{"formula": "ordered Sr0.75Ca0.25O", "sg": "Pm-3m, cubic", "case": "neutral Ca on the Sr site, calculated in a cell of 32 atoms", "xc": "PBEsol", "calculated widest gap near the Fermi level [eV]": 3.227, "calculated gap between filled and empty levels [eV]": 3.227}
{"formula": "GaAl7P3As5", "sg": "Pm, monoclinic", "case": "neutral vacant As site (site 4 of 5), calculated in a cell of 32 atoms", "xc": "HSE06", "calculated widest gap near the Fermi level [eV]": 0.965, "calculated gap between filled and empty levels [eV]": 0.387, "largest spin moment on one atom [μB]": 0.099}
{"formula": "(100) WCrB surface", "sg": "Immm, orthorhombic", "case": "9.1 Å thick film", "xc": "HSE06", "remark": "doubtful: it includes the strain energy of another functional's geometry", "surface energy [J/m²]": 4.4}
{"formula": "(111) Cs2PoI6 surface", "sg": "Fm-3m, cubic", "case": "6.8 Å thick film", "xc": "LDA", "electron affinity [eV]": 4.3}
{"formula": "(10-10) Fe2Rh3Cu surface", "sg": "P-3m1, trigonal", "case": "10.8 Å thick film", "xc": "PBEsol", "mean distance to the nearest neighbour [Å]": 2.494, "shortest distance between two atoms [Å]": 2.440}
{"formula": "(001) IrBiP surface", "sg": "P21/c, monoclinic", "case": "8.8 Å thick film", "xc": "r²SCAN", "surface energy [J/m²]": 1.2}
{"formula": "MgPt2Zn2Ga2", "sg": "R-3m, rhombohedral", "case": "Al replacing Pt, 1 out of 8", "xc": "HISS", "density of states within about 0.4 eV of the Fermi level [states/eV per atom]": 0.230}
{"formula": "Ti4MoIr5", "sg": "P4/mmm", "xc": "N12", "remark": "doubtful: it includes the strain energy of another functional's geometry", "formation energy [eV per atom]": -0.7}
{"formula": "SrPtAs", "case": "(11-20)-oriented film, thickness t ≈ 11 Å (ordered-cell indices), Ba substitution at the outermost Sr sites", "xc": "r²SCAN", "work function [eV]": 3.2}
{"formula": "Ta4AlC3", "sg": "P63/mmc, hexagonal", "case": "Cd replacing Al, Cd doping level: 25%", "xc": "vdW-DF-C09", "density of states within about 0.4 eV of the Fermi level [states/eV per atom]": 0.287}
{"formula": "Rb2CaBr4", "sg": "C2/m, monoclinic", "case": "Te replacing Br (next to 2 Ca), 1 out of 20", "xc": "MACE-MPA-0 (machine-learned potential)", "substitution energy [eV]": 2.3}
{"formula": "Al4BN2As3", "sg": "Cm, monoclinic", "xc": "SevenNet-0 (machine-learned potential)", "volume [Å³ per atom]": 15}
{"formula": "ordered Ta0.25Nb0.75Ir2", "sg": "P1, triclinic", "xc": "r²SCAN", "formation energy [eV per atom]": -0.6}
{"formula": "ordered Hf0.5Ti0.5N", "sg": "P63/mmc, hexagonal", "case": "neutral interstitial N, calculated in a cell of 32 atoms", "xc": "WC", "density of states within about 0.4 eV of the Fermi level [states/eV per atom]": 0.180}
{"formula": "V3Ga2N", "sg": "P4132, cubic", "case": "C replacing N, 1 out of 4", "xc": "r2SCAN+SOC", "substitution energy [eV]": 1.2}
{"formula": "CdZn3S2Te2", "sg": "Cm, monoclinic", "case": "Cu replacing Zn (site 6 of 6), 1 out of 12", "xc": "MACE-MPA-0+D3(BJ) (machine-learned potential)", "substitution energy [eV]": 1.0}